Computed values

ordered W0.5Mo0.5O3, isolated sheet, +3% biaxial strain in its plane
functional: PBE
average nearest-neighbor distance: 1.780 Å
height difference Δz between the highest and lowest atoms: 6.188 Å
distance from oxygen to the closest atom in its first coordination shell: 1.672 Å

Si7Ge3Sn4 (space group R3m), +2% biaxial strain in the (10-10) plane
functional: PET-OMAD-S (machine-learned potential)
average volume per atom: 24.8 A^3/atom

zinc-blende ZnTe, at 1 GPa
functional: r2SCAN
computed bandgap energy: 1.96 eV
observed: ZnTe (F-43m) at ambient pressure: band gap 2.26 eV (298 K)

ordered InP0.5As0.5 (space group R3m, no. 160)
functional: PBE
average volume per atom: 28.0 A^3/atom

ordered Hf0.5Zr0.5O2 (space group Pmn21, no. 31)
functional: PBE
E_f: -3.41 eV per atom

MoP (space group P-6m2), -2.4% uniaxial strain along [0001]
functional: LDA
density of states N(E) averaged over approximately EF ± 0.2 eV: 0.409 states/eV per atom
avg. Fermi velocity vF: 6.030 10⁵ m/s
strain-induced change in total energy: 11.09 meV per atom
uniaxial stress σ (positive in tension): -10.48 GPa

Al5GaZr6 (space group C2/m, no. 12)
functional: PET-OMAD-S (machine-learned potential)
lowest optical phonon frequency at Γ (imaginary shown as negative): 61.30 cm^-1

Sn3Au (space group Pm-3m, no. 221)
functional: rSCAN
E_f: 0.19 eV per atom

CuLiF2 (space group P4/mmm, no. 123)
functional: PBE+D3(BJ)
avg. Fermi velocity vF: 2.033 10⁵ m/s

GaLiSSe (space group P3m1, no. 156)
functional: PBE+D3(BJ)
mass density: 3.718 g/cm³
average nearest-neighbor distance: 2.405 Å
lattice parameter along the a axis: 3.866 Å
c-axis length: 12.95 Å
average distance from the Li site to its 4 nearest neighbors: 2.404 Å

Ba2O3 (space group I41md)
functional: MACE-MPA-0 (machine-learned potential)
lowest optical phonon frequency at Γ (imaginary shown as negative): 25.98 cm^-1

ZnSiN2 (space group R3m, no. 160)
functional: PBEsol
remark: doubtful: it includes the strain energy of another functional's geometry
E_f: -0.61 eV per atom

MgO (space group Fm-3m), +1.5% uniaxial strain along [111]
functional: GW (G0W0@PBE)
computed minimum direct band gap: 6.672 eV
observed: unstrained MgO (Fm-3m): band gap 7.8 eV (direct)

NbW3S8 (space group Imm2), -3% biaxial strain in the (010) plane
functional: r²SCAN+D3(BJ)
density of states N(E) averaged over approximately EF ± 0.4 eV: 0.262 states/eV per atom
strain-induced change in total energy: 32.52 meV per atom
mean biaxial stress (tension positive): -9.871 GPa

Mg3BiPAs2 (space group P-6m2)
functional: MACE-MPA-0 (machine-learned potential)
elastic constant C44: 4.55 GPa
Poisson's ratio (Voigt–Reuss–Hill average): 0.390
longitudinal sound velocity vl (polycrystalline): 3.896 km s⁻¹
S-wave velocity of the polycrystalline material: 1.655 km s⁻¹
Debye temperature ΘD from the average sound velocity: 179.6 K

HfAl2BaO6 (space group P4/mmm, no. 123), at 1.5 GPa
functional: LAK
computed bandgap energy: 2.63 eV

Ti5Al2C3 (space group R-3m), +3% biaxial strain in the (0001) plane
functional: PET-MAD-S 1.6 (machine-learned potential)
strain-induced change in total energy: 24.79 meV per atom
mean biaxial stress (tension positive): 9.778 GPa

W4Se7Te (space group Cm)
functional: PBE+D3(BJ)
average volume per atom: 20.4 A^3/atom

NbWS3Te (space group P3m1, no. 156)
functional: PBE+D3(BJ)
remark: doubtful
density of states N(E) averaged over approximately EF ± 0.2 eV: 0.864 states/eV per atom

Al2Ga2SbAs3 (space group Pm)
functional: PET-OMAD-S (machine-learned potential)
lowest optical phonon frequency at Γ (imaginary shown as negative): 60.47 cm^-1

GeSi2O6 (space group C2), +1.6% biaxial strain in the (100) plane
functional: GLLB-SC
remark: doubtful
directionally averaged hole effective mass (harmonic mean): 3.764 mₑ

SnTiCa2O6 (space group P4/mmm, no. 123)
functional: rigid-ion Morse (force field)
lowest optical phonon frequency at Γ (imaginary shown as negative): -188.3 cm^-1

SnSi2O6 (space group C2/c, no. 15), +0.5% biaxial strain in the (100) plane
functional: SevenNet-0 (machine-learned potential)
strain-induced change in total energy: 0.414 meV per atom
mean biaxial stress (tension positive): 1.042 GPa

W2VNb (space group P2/m, no. 10), P2/m order with 50% unlike pairs
functional: r2SCAN
density of states N(E) averaged over approximately EF ± 0.4 eV: 0.767 states/eV per atom

SnGeSi2O8 (space group Immm, no. 71), -1% uniaxial strain along [100]
functional: r2SCAN
longest Ge–neighbour distance in the first coordination sphere: 2.006 Å
mean transverse normal strain: 0.318 %

CrWO6 (space group P4/nmm, no. 129)
functional: PET-MAD-S 1.6 (machine-learned potential)
average volume per atom: 14.0 A^3/atom

AlBiO3 (space group R3m, no. 160), -1.5% biaxial strain in the (0001) plane
functional: PBEsol
average volume per atom: 10.9 A^3/atom

rock-salt RbCl
functional: PBE+D4
computed minimum direct band gap: 4.830 eV
observed: band gap 8.2 eV (NaCl type)

Mn2SSe (space group P3m1)
functional: TPSS
remark: not the ground state
avg. Fermi velocity vF: 1.584 10⁵ m/s
largest atomic spin magnetic moment: 4.364 μ_B

HfTiNb2C2N2 (space group P3m1), -1% uniaxial strain along [11-20]
functional: AM05
average volume per atom: 10.7 A^3/atom

Al2Ba (space group Fd-3m, no. 227)
functional: r2SCAN
average volume per atom: 25.6 A^3/atom

Se (space group P3121, no. 152), +2% uniaxial strain along [11-20]
functional: PBE+D3(BJ)
directionally averaged hole effective mass (harmonic mean): 0.240 mₑ
strain-induced change in total energy: 0.540 meV per atom
uniaxial stress σ (positive in tension): 0.382 GPa
observed: unstrained Se (trigonal, P3121): hole mass 1.4 m_e (density-of-states)